Relaxed structures from a DFT study of Cr on Si's site at the C core of the Lomer edge dislocation in SiC (F-43m)

They can include metastable forms and reference structures, such as a clean host or a free molecule. Learned potentials proposed many of the starting structures, and made any amorphous part.

The defect in the dipole's cell (C280CrSi279, charge -1, net moment 3 μB), relaxed in r2SCAN:
560
Lattice="15.3561 -15.482 -1.5404 15.3562 15.482 1.5401 0 0 12.3218" pbc="T T T"
Si 15.31 -13.819 -0.002
C 16.969 -12.722 0
C 13.917 -12.646 0.001
Si 15.752 -9.391 0.003
Si 18.83 -9.441 0.001
Si 12.738 -9.318 0.001
Si 9.729 -9.208 0.001
C 20.432 -8.355 0.001
C 14.278 -8.262 0.001
C 17.317 -8.3 0.002
C 8.187 -8.194 0.001
C 11.27 -8.205 0.001
Si 6.647 -5.162 0
Si 9.725 -5.162 0
Si 12.735 -5.072 0
Si 15.732 -4.988 0
Si 18.823 -4.948 0
Si 21.965 -4.889 0.005
Si 25.113 -4.886 0.003
C 8.186 -4.177 0
C 5.177 -4.059 0
C 11.196 -4.059 0
C 14.163 -3.906 0
C 17.214 -3.86 0
C 20.338 -3.794 0
C 26.747 -3.804 0.006
C 23.525 -3.72 0.009
Si 7.037 -1.04 0
Si 9.336 -1.04 0
Si 4.174 -0.677 0
Si 12.197 -0.677 0
Si 1.12 -0.58 -0.002
Si 15.25 -0.583 0
Si 18.356 -0.516 -0.001
Si 28.72 -0.511 -0.007
Si 21.553 -0.37 -0.003
Si 25.514 -0.39 -0.015
C 15.064 -14.904 1.54
Si 14.073 -11.563 1.54
Si 17.122 -11.631 1.54
C 18.76 -10.561 1.54
C 15.666 -10.485 1.54
C 12.677 -10.372 1.54
Si 8.187 -7.183 1.54
Si 11.272 -7.186 1.54
Si 14.288 -7.194 1.54
Si 17.328 -7.189 1.54
Si 20.435 -7.207 1.542
Si 23.542 -7.212 1.541
C 6.64 -6.176 1.54
C 9.733 -6.175 1.54
C 12.777 -6.116 1.54
C 15.788 -6.08 1.54
C 18.868 -6.074 1.54
C 21.983 -6.047 1.543
Si 8.186 -3.175 1.54
Si 5.248 -3.016 1.54
Si 11.124 -3.017 1.54
Si 14.041 -2.821 1.54
Si 17.098 -2.758 1.54
Si 20.259 -2.669 1.539
Si 26.825 -2.67 1.539
Si 23.544 -2.55 1.538
C 6.77 -2.049 1.54
C 9.603 -2.049 1.54
C 3.928 -1.758 1.54
C 12.444 -1.758 1.54
C 15.464 -1.67 1.54
C 18.559 -1.612 1.54
C 28.523 -1.61 1.538
C 21.771 -1.484 1.54
C 25.311 -1.487 1.549
Si 6.233 1.435 1.54
Si 10.14 1.435 1.54
Si 3.045 1.598 1.54
Si 13.328 1.597 1.54
Si 16.418 1.661 1.54
Si 19.44 1.757 1.54
Si 27.646 1.756 1.534
Si 22.256 2.083 1.539
Si 24.834 2.079 1.54
C 8.189 2.408 1.54
C 4.78 2.655 1.54
C 11.595 2.654 1.54
C 14.762 2.757 1.54
C 17.815 2.83 1.54
C 20.701 3.047 1.541
C 26.386 3.049 1.54
C 23.545 3.319 1.541
Si 6.623 5.944 1.541
Si 9.753 5.944 1.54
Si 12.902 6.039 1.54
Si 15.983 6.085 1.54
Si 18.993 6.163 1.541
Si 22.004 6.272 1.54
C 8.187 7.106 1.541
C 11.299 7.125 1.54
C 14.417 7.176 1.54
C 17.453 7.218 1.54
C 20.461 7.274 1.54
Si 18.994 10.41 1.54
Si 12.906 10.532 1.542
Si 15.994 10.496 1.539
C 14.512 11.624 1.538
C 17.565 11.576 1.54
Si 15.31 -13.818 3.082
C 16.969 -12.722 3.081
C 13.917 -12.646 3.08
Si 15.752 -9.392 3.078
Si 18.829 -9.443 3.08
Si 12.738 -9.318 3.08
Si 9.729 -9.208 3.08
C 20.43 -8.358 3.08
C 14.278 -8.262 3.079
C 17.317 -8.3 3.079
C 8.187 -8.194 3.08
C 11.27 -8.205 3.08
Si 6.647 -5.162 3.081
Si 9.725 -5.162 3.081
Si 12.735 -5.072 3.081
Si 15.733 -4.988 3.081
Si 18.823 -4.948 3.08
Si 21.966 -4.887 3.08
Si 25.119 -4.886 3.08
C 8.186 -4.177 3.081
C 5.177 -4.059 3.081
C 11.196 -4.059 3.081
C 14.164 -3.906 3.081
C 17.215 -3.86 3.081
C 20.34 -3.793 3.081
C 26.745 -3.797 3.08
C 23.541 -3.703 3.08
Si 7.036 -1.04 3.08
Si 9.336 -1.04 3.081
Si 4.173 -0.677 3.081
Si 12.197 -0.677 3.081
Si 1.119 -0.582 3.081
Si 15.251 -0.583 3.081
Si 18.357 -0.517 3.081
Si 28.725 -0.516 3.08
Si 21.555 -0.37 3.08
Si 25.533 -0.371 3.08
C 5.896 0.376 3.08
C 10.477 0.376 3.081
C 2.797 0.516 3.081
C 13.576 0.514 3.08
C 16.664 0.576 3.08
C 19.761 0.673 3.081
C 27.324 0.675 3.08
C 22.725 1.066 3.08
C 24.363 1.066 3.08
Si 8.188 3.576 3.08
Si 4.907 3.761 3.08
Si 11.468 3.76 3.08
Si 14.608 3.85 3.08
Si 17.658 3.917 3.08
Si 20.61 4.098 3.08
Si 26.479 4.098 3.08
Si 23.545 4.284 3.08
C 6.596 4.78 3.08
C 9.779 4.78 3.08
C 12.971 4.919 3.08
C 16.067 4.992 3.08
C 19.054 5.108 3.081
C 22.014 5.268 3.08
C 25.074 5.27 3.08
Si 11.295 8.276 3.081
Si 14.404 8.288 3.081
Si 17.442 8.287 3.08
Si 20.458 8.295 3.081
C 9.741 9.437 3.082
C 12.864 9.402 3.082
C 15.941 9.401 3.08
C 18.953 9.364 3.08
Si 14.628 12.726 3.079
Si 17.686 12.662 3.08
C 16.264 13.813 3.08
C 15.067 -14.9 4.623
Si 14.086 -11.551 4.615
Si 17.128 -11.627 4.62
C 18.764 -10.559 4.62
C 15.675 -10.478 4.615
C 12.68 -10.37 4.618
Si 8.187 -7.184 4.621
Si 11.272 -7.188 4.621
Si 14.288 -7.196 4.62
Si 17.328 -7.191 4.62
Si 20.435 -7.208 4.619
Si 23.542 -7.212 4.619
C 6.64 -6.176 4.621
C 9.734 -6.176 4.621
C 12.777 -6.118 4.621
C 15.788 -6.081 4.62
C 18.868 -6.075 4.62
C 21.983 -6.047 4.618
Si 8.186 -3.175 4.621
Si 5.248 -3.016 4.621
Si 11.124 -3.017 4.621
Si 14.041 -2.822 4.621
Si 17.098 -2.759 4.621
Si 20.259 -2.669 4.622
Si 26.825 -2.67 4.622
Si 23.544 -2.55 4.623
C 6.77 -2.049 4.621
C 9.603 -2.049 4.621
C 3.928 -1.758 4.621
C 12.444 -1.758 4.621
C 15.464 -1.67 4.621
C 18.559 -1.612 4.621
C 28.523 -1.61 4.623
C 21.771 -1.484 4.621
C 25.311 -1.487 4.612
Si 6.233 1.435 4.621
Si 10.14 1.435 4.621
Si 3.045 1.598 4.621
Si 13.328 1.597 4.621
Si 16.418 1.661 4.621
Si 19.44 1.757 4.621
Si 27.646 1.756 4.627
Si 22.256 2.083 4.622
Si 24.834 2.079 4.621
C 8.189 2.408 4.621
C 4.78 2.655 4.621
C 11.595 2.654 4.621
C 14.762 2.757 4.621
C 17.815 2.83 4.621
C 20.701 3.047 4.62
C 26.386 3.049 4.62
C 23.545 3.319 4.62
Si 6.622 5.942 4.62
Si 9.753 5.943 4.621
Si 12.903 6.038 4.621
Si 15.983 6.084 4.621
Si 18.993 6.163 4.62
Si 22.004 6.272 4.621
C 8.187 7.104 4.621
C 11.299 7.124 4.621
C 14.418 7.175 4.621
C 17.454 7.218 4.62
C 20.461 7.274 4.621
Si 18.994 10.411 4.621
Si 12.907 10.532 4.621
Si 15.995 10.495 4.621
C 14.513 11.623 4.621
C 17.565 11.576 4.621
C 13.947 -12.618 6.147
Si 15.324 -13.808 6.161
C 16.981 -12.717 6.16
Si 15.754 -9.392 6.159
Si 18.831 -9.441 6.16
Si 12.739 -9.32 6.16
Si 9.73 -9.21 6.161
C 20.433 -8.355 6.16
C 14.279 -8.262 6.16
C 17.318 -8.3 6.16
C 8.188 -8.195 6.161
C 11.271 -8.207 6.161
Si 6.648 -5.162 6.161
Si 9.725 -5.162 6.161
Si 12.735 -5.072 6.161
Si 15.732 -4.989 6.161
Si 18.823 -4.948 6.161
Si 21.965 -4.889 6.156
Si 25.113 -4.886 6.158
C 8.187 -4.177 6.161
C 5.177 -4.059 6.161
C 11.196 -4.059 6.161
C 14.163 -3.906 6.161
C 17.214 -3.86 6.161
C 20.338 -3.794 6.161
C 26.747 -3.804 6.155
C 23.525 -3.72 6.152
Si 7.037 -1.04 6.161
Si 9.336 -1.04 6.161
Si 4.174 -0.677 6.161
Si 12.197 -0.677 6.161
Si 1.12 -0.58 6.163
Si 15.25 -0.583 6.161
Si 18.356 -0.516 6.162
Si 28.72 -0.511 6.168
Si 21.554 -0.37 6.164
Si 25.514 -0.39 6.176
C 5.898 0.377 6.161
C 10.477 0.376 6.161
C 2.799 0.517 6.162
C 13.575 0.515 6.161
C 16.663 0.576 6.161
C 19.759 0.674 6.161
C 27.328 0.684 6.171
C 22.723 1.067 6.162
C 24.358 1.061 6.155
Si 8.189 3.576 6.161
Si 4.909 3.762 6.161
Si 11.468 3.76 6.161
Si 14.608 3.85 6.161
Si 17.658 3.917 6.161
Si 20.609 4.099 6.16
Si 26.48 4.099 6.162
Si 23.549 4.282 6.161
C 6.598 4.781 6.161
C 9.779 4.78 6.161
C 12.971 4.919 6.161
C 16.067 4.992 6.161
C 19.053 5.109 6.16
C 22.016 5.267 6.161
C 25.075 5.272 6.159
Si 11.295 8.276 6.16
Si 14.405 8.288 6.161
Si 17.442 8.287 6.161
Si 20.458 8.294 6.161
C 9.741 9.437 6.159
C 12.864 9.402 6.16
C 15.942 9.4 6.161
C 18.953 9.363 6.161
Si 14.628 12.726 6.163
Si 17.686 12.662 6.161
C 16.264 13.813 6.162
C 25.242 -1.566 7.642
C 15.104 -14.892 7.701
Si 14.088 -11.552 7.701
Si 17.131 -11.626 7.701
C 18.767 -10.557 7.701
C 15.677 -10.478 7.701
C 12.681 -10.371 7.701
Si 8.187 -7.185 7.701
Si 11.273 -7.188 7.701
Si 14.288 -7.196 7.701
Si 17.328 -7.19 7.701
Si 20.437 -7.205 7.701
Si 23.543 -7.21 7.701
C 6.64 -6.176 7.701
C 9.734 -6.176 7.701
C 12.778 -6.118 7.701
C 15.788 -6.081 7.701
C 18.868 -6.074 7.701
C 21.986 -6.043 7.7
Si 8.187 -3.175 7.701
Si 5.249 -3.017 7.701
Si 11.124 -3.017 7.701
Si 14.04 -2.822 7.701
Si 17.097 -2.758 7.701
Si 20.261 -2.666 7.702
Si 26.794 -2.669 7.699
Si 23.557 -2.55 7.693
C 6.771 -2.049 7.701
C 9.603 -2.05 7.701
C 3.929 -1.759 7.702
C 12.444 -1.759 7.701
C 15.463 -1.67 7.701
C 18.557 -1.612 7.701
C 28.515 -1.602 7.708
C 21.768 -1.484 7.7
Si 6.237 1.435 7.701
Si 10.14 1.435 7.701
Si 3.053 1.601 7.702
Si 13.327 1.598 7.701
Si 16.417 1.662 7.702
Si 19.439 1.758 7.701
Si 27.689 1.792 7.708
Si 22.254 2.09 7.699
Si 24.848 2.06 7.704
C 8.19 2.408 7.701
C 4.786 2.656 7.701
C 11.595 2.654 7.701
C 14.762 2.757 7.701
C 17.814 2.83 7.701
C 20.698 3.051 7.698
C 26.391 3.054 7.699
C 23.554 3.315 7.698
Si 6.624 5.944 7.701
Si 9.753 5.944 7.701
Si 12.903 6.039 7.701
Si 15.983 6.085 7.701
Si 18.993 6.162 7.701
Si 22.005 6.27 7.702
C 8.188 7.106 7.701
C 11.299 7.125 7.701
C 14.417 7.176 7.701
C 17.454 7.218 7.701
C 20.462 7.273 7.702
Si 18.994 10.41 7.701
Si 12.906 10.532 7.7
Si 15.994 10.496 7.702
C 14.512 11.624 7.703
C 17.565 11.576 7.701
Si 15.324 -13.808 9.241
C 16.982 -12.717 9.242
Si 15.754 -9.392 9.243
Si 18.832 -9.441 9.242
Si 12.739 -9.32 9.242
Si 9.73 -9.21 9.241
C 20.434 -8.355 9.242
C 14.279 -8.262 9.242
C 17.318 -8.3 9.242
C 8.188 -8.195 9.241
C 11.271 -8.207 9.242
Si 6.648 -5.162 9.241
Si 9.725 -5.162 9.241
Si 12.735 -5.072 9.241
Si 15.733 -4.989 9.241
Si 18.824 -4.947 9.241
Si 21.97 -4.882 9.241
Si 25.112 -4.883 9.241
C 8.187 -4.177 9.241
C 5.177 -4.059 9.241
C 11.196 -4.059 9.241
C 14.164 -3.906 9.241
C 17.215 -3.86 9.241
C 20.339 -3.793 9.241
C 26.737 -3.8 9.241
C 23.534 -3.709 9.241
Si 7.039 -1.04 9.241
Si 9.337 -1.041 9.241
Si 4.182 -0.677 9.242
Si 12.197 -0.678 9.241
Si 1.137 -0.577 9.242
Si 15.249 -0.583 9.241
Si 18.354 -0.516 9.241
Si 28.743 -0.48 9.241
Si 21.551 -0.37 9.241
Cr 25.609 -0.358 9.241
C 5.903 0.377 9.242
C 10.477 0.376 9.242
C 2.813 0.518 9.242
C 13.575 0.515 9.241
C 16.661 0.576 9.241
C 19.754 0.674 9.241
C 27.47 0.8 9.241
C 22.7 1.086 9.241
C 24.298 1.072 9.241
Si 8.189 3.577 9.242
Si 4.912 3.763 9.242
Si 11.468 3.761 9.242
Si 14.608 3.85 9.241
Si 17.658 3.918 9.242
Si 20.61 4.098 9.241
Si 26.482 4.097 9.241
Si 23.551 4.276 9.241
C 6.6 4.782 9.242
C 9.78 4.781 9.242
C 12.971 4.92 9.242
C 16.066 4.992 9.241
C 19.054 5.108 9.241
C 22.018 5.264 9.241
C 25.076 5.269 9.241
Si 11.294 8.278 9.241
Si 14.403 8.29 9.242
Si 17.442 8.287 9.242
Si 20.458 8.294 9.241
C 9.74 9.439 9.24
C 12.862 9.405 9.241
C 15.941 9.4 9.242
C 18.953 9.363 9.241
Si 14.619 12.732 9.245
Si 17.685 12.662 9.241
C 16.265 13.814 9.243
C 13.947 -12.618 9.255
C 15.067 -14.9 10.779
Si 14.087 -11.551 10.787
Si 17.128 -11.627 10.783
C 18.765 -10.558 10.782
C 15.675 -10.477 10.787
C 12.68 -10.37 10.784
Si 8.187 -7.184 10.781
Si 11.272 -7.187 10.782
Si 14.288 -7.195 10.782
Si 17.328 -7.19 10.782
Si 20.437 -7.205 10.782
Si 23.542 -7.21 10.782
C 6.64 -6.176 10.782
C 9.734 -6.176 10.782
C 12.778 -6.118 10.782
C 15.788 -6.081 10.782
C 18.868 -6.074 10.782
C 21.985 -6.042 10.783
Si 8.187 -3.175 10.782
Si 5.248 -3.017 10.782
Si 11.124 -3.017 10.782
Si 14.04 -2.822 10.781
Si 17.097 -2.758 10.781
Si 20.261 -2.666 10.781
Si 26.793 -2.669 10.784
Si 23.557 -2.55 10.789
C 6.771 -2.049 10.782
C 9.603 -2.05 10.782
C 3.929 -1.759 10.782
C 12.444 -1.759 10.782
C 15.463 -1.67 10.781
C 18.557 -1.612 10.782
C 25.241 -1.566 10.841
C 28.515 -1.602 10.775
C 21.768 -1.484 10.783
Si 6.237 1.435 10.782
Si 10.14 1.435 10.782
Si 3.053 1.601 10.782
Si 13.327 1.598 10.782
Si 16.417 1.662 10.781
Si 19.439 1.758 10.781
Si 27.688 1.792 10.775
Si 22.254 2.09 10.784
Si 24.848 2.06 10.778
C 8.19 2.408 10.782
C 4.786 2.657 10.782
C 11.595 2.654 10.782
C 14.761 2.757 10.782
C 17.814 2.831 10.782
C 20.698 3.051 10.785
C 26.391 3.053 10.784
C 23.554 3.314 10.785
Si 6.624 5.945 10.782
Si 9.753 5.945 10.782
Si 12.902 6.039 10.782
Si 15.983 6.085 10.782
Si 18.993 6.162 10.782
Si 22.005 6.27 10.781
C 8.188 7.107 10.782
C 11.299 7.126 10.782
C 14.417 7.176 10.782
C 17.454 7.218 10.782
C 20.462 7.273 10.781
Si 18.993 10.411 10.782
Si 12.901 10.536 10.782
Si 15.993 10.497 10.782
C 14.509 11.623 10.782
C 17.564 11.576 10.782
C 5.898 0.377 12.322
C 10.477 0.376 12.322
C 2.799 0.517 12.321
C 13.575 0.515 12.322
C 16.663 0.576 12.322
C 19.759 0.674 12.322
C 27.328 0.684 12.312
C 22.723 1.067 12.321
C 24.358 1.061 12.328
Si 8.189 3.577 12.322
Si 4.91 3.762 12.322
Si 11.468 3.761 12.322
Si 14.608 3.85 12.322
Si 17.658 3.918 12.322
Si 20.609 4.099 12.323
Si 26.48 4.099 12.32
Si 23.549 4.282 12.322
C 6.598 4.781 12.322
C 9.779 4.781 12.322
C 12.971 4.92 12.322
C 16.066 4.992 12.322
C 19.053 5.109 12.323
C 22.016 5.267 12.322
C 25.075 5.272 12.324
Si 11.293 8.278 12.322
Si 14.403 8.29 12.322
Si 17.442 8.287 12.322
Si 20.458 8.294 12.321
C 9.74 9.439 12.323
C 12.862 9.405 12.322
C 15.941 9.4 12.322
C 18.953 9.363 12.322
Si 14.619 12.732 12.318
Si 17.685 12.662 12.322
C 16.264 13.814 12.321
